Calculated properties

Nb$_{3}$CuAu$_{2}$Zn$_{6}$ (No. 65) by DFT (r2SCAN) → mean distance from Au to its 12 nearest neighbours 2.758 Å
SrGeSeO6 (P312) by DD-r2SCANH → calculated smallest direct gap 6.518 eV
CsK$_{3}$Se$_{2}$ (No. 115) by PET-MAD-S 1.6 (machine-learned potential) → bulk modulus 16 GPa
YCuZn$_{5}$ (No. 123) by PET-OMat-S (machine-learned potential) → shear modulus (Hill average) 32.08 GPa, Young's modulus (Hill average) 83.39 GPa, elastic constant C11 111.2 GPa, elastic constant C12 36.85 GPa, elastic constant C13 57.33 GPa, elastic constant C33 100.4 GPa
Li$_{2}$Tl$_{2}$STe$_{3}$ (No. 5), -1% equibiaxial strain in (001) by DFT (PBEsol) → volume 30.2 Å³/atom
BaCa$_{2}$I$_{6}$ (No. 166) by rVV10 → hole mass (harmonic mean over directions) 0.696 m_e, shear modulus (Hill average) 6.92 GPa, Young's modulus (Hill average) 17.99 GPa, elastic constant C11 26.33 GPa, elastic constant C12 10.26 GPa
Ca$_{3}$AsF$_{3}$ (No. 11) by r2SCAN+D3(BJ)-ATM → mean electron effective mass 0.52 m_e
FeCr$_{2}$SnO$_{6}$ (No. 146) by DFT (r2SCAN) → volume 10.5 Å³/atom